ordered Mg0.5Zn0.5O (space group R-3m, No. 166) by PBEsol+D3(BJ) → volume 9 Å³/atom
VNb2CN2 (space group P3m1, No. 156) by PET-MAD-S 1.6 (machine-learned potential) → volume 10 Å³/atom
LaYScAlO6 (space group R3), +0.8% biaxial strain in the (10-10) plane by DFT (r2SCAN) → volume 12 Å³/atom
NdZn2Si2 (space group I4/mmm, No. 139), 4 GPa by DFT-PBEsol → volume 17 Å³/atom
InSi2NbO8 (space group I-4m2, No. 119) by PET-MAD-S 1.6 (machine-learned potential) → volume 11 Å³/atom
ordered Hf0.25Zr0.25Ti0.5O2 (space group P2, No. 3), uniaxial [010] strain of +0.5% by DFT (r2SCAN) → volume 11 Å³/atom
HfTaNb2C4 (space group Cmmm, No. 65), 1.5 GPa by DFT-PBE → volume 11 Å³/atom
LaYAl2O6 (space group P4/mmm, No. 123) by SevenNet-l3i5 (machine-learned potential) → volume 11 Å³/atom